MgRh₄CoGa₂ (P4/mmm) by r²SCAN (remark: doubtful: the run may have ended in a false, metastable or unconverged electronic or spin state) -> density of states within about 0.2 eV of the Fermi energy 0.329 states/eV per atom, spin polarisation near the Fermi level -25.08 %, maximum atom-resolved spin moment 2.288 μ_B
V₄Mo₃Ir (P4/mmm) by LAK -> density of states within about 0.2 eV of the Fermi energy 0.789 states/eV per atom
AgCu₈ (C2/m) by LDA (remark: doubtful: the k-mesh, or the interpolation on it, may be too coarse) -> density of states within about 0.2 eV of the Fermi energy 0.303 states/eV per atom
NiPd5Si3 (I-4m2), -1.5% uniaxial strain along [100] by PBEsol -> density of states within about 0.2 eV of the Fermi energy 0.508 states/eV per atom, E_strain 1.265 meV per atom, stress along the uniaxial loading direction (positive for tension) -0.326 GPa
TiCr₂S₆ (C2/m) by LDA (remark: doubtful: the run may have ended in a false, metastable or unconverged electronic or spin state) -> density of states within about 0.2 eV of the Fermi energy 1.422 states/eV per atom, maximum atom-resolved spin moment 0.000 μ_B
V3Ru4Zn (R-3m) by r²SCAN+SOC -> density of states within about 0.2 eV of the Fermi energy 0.658 states/eV per atom
hexagonal hafnium diboride, under uniaxial strain of +3% in the [0001] direction, other dimensions fixed by r²SCAN -> density of states within about 0.2 eV of the Fermi energy 0.098 states/eV per atom, E_strain 12.29 meV per atom, stress along the uniaxial loading direction (positive for tension) 13.19 GPa
PuCo₂ (Fd3̄m) by PBEsol (remark: doubtful) -> density of states within about 0.2 eV of the Fermi energy 2.336 states/eV per atom, spin polarisation near the Fermi level 73.03 %, Voigt–Reuss–Hill shear modulus 47.18 GPa, isotropic Young's modulus in the Voigt–Reuss–Hill (VRH) scheme 126.4 GPa, elastic constant C11 178.6 GPa, elastic constant C12 107.9 GPa
TiPdGe (P6̄2m), uniaxially strained by +0.8% along [0001] by r²SCAN -> density of states within about 0.2 eV of the Fermi energy 0.505 states/eV per atom, E_strain 0.487 meV per atom, stress along the uniaxial loading direction (positive for tension) 0.900 GPa
TaPt₆Sn (P4/mmm), -4.5% biaxial strain parallel to (001), zero out-of-plane strain by LAK -> density of states within about 0.2 eV of the Fermi energy 0.495 states/eV per atom
CoPd₅ (R32), -3% biaxial strain parallel to (0001), zero out-of-plane strain by r²SCAN -> density of states within about 0.2 eV of the Fermi energy 1.001 states/eV per atom, spin polarisation near the Fermi level -61.88 %, maximum atom-resolved spin moment 2.329 μ_B, avg. in-plane stress (+ = tension) -15.20 GPa
YNiIn₅ (P4/mmm) by rSCAN -> density of states within about 0.2 eV of the Fermi energy 0.434 states/eV per atom
Cd₃SbI₃ (Pm3̄m) by SCAN -> density of states within about 0.2 eV of the Fermi energy 0.266 states/eV per atom
RuMo₂SiN₂ (P4mm) by r²SCAN -> density of states within about 0.2 eV of the Fermi energy 0.766 states/eV per atom
TiVIr₆ (P6̄m2), under 20 GPa by r²SCAN+D3(BJ) -> density of states within about 0.2 eV of the Fermi energy 0.475 states/eV per atom
TaNi₃ (Pmmn), uniaxially strained by +2% along [100] by HSE06 -> density of states within about 0.2 eV of the Fermi energy 0.343 states/eV per atom
Fe7Ni2 (P-31m) by PBEsol+SOC -> density of states within about 0.2 eV of the Fermi energy 0.941 states/eV per atom, maximum atom-resolved spin moment 2.584 μ_B, maximum on-site orbital magnetic moment (absolute value) 0.073 μ_B
Fe₆CoNi (P6̄m2) by LDA (VWN) -> density of states within about 0.2 eV of the Fermi energy 1.610 states/eV per atom, maximum atom-resolved spin moment 2.395 μ_B
Zr₂PdSi₂ (C2/m) by SOGGA -> density of states within about 0.2 eV of the Fermi energy 0.440 states/eV per atom
HfRh₅ (Cmmm), (001)-plane biaxial strain: +1% by HSE06 -> density of states within about 0.2 eV of the Fermi energy 0.713 states/eV per atom, E_strain 3.577 meV per atom, avg. in-plane stress (+ = tension) 3.834 GPa
V₂RhPt (Cmmm) by TM -> density of states within about 0.2 eV of the Fermi energy 0.881 states/eV per atom, average electron speed at the Fermi level 4.106 10⁵ m/s
Cu₂Te₂Se (C2/m), in the Ag₂Te₂Se lattice by PBEsol -> density of states within about 0.2 eV of the Fermi energy 0.671 states/eV per atom
MnMo₃Ga₄ (P4/mmm) by r²SCAN (remark: not the ground state) -> density of states within about 0.2 eV of the Fermi energy 0.701 states/eV per atom, spin polarisation near the Fermi level -5.53 %, maximum atom-resolved spin moment 3.438 μ_B
CoIr3 (I4/mmm) by LDA -> density of states within about 0.2 eV of the Fermi energy 1.209 states/eV per atom, average electron speed at the Fermi level 4.159 10⁵ m/s, maximum atom-resolved spin moment 0.000 μ_B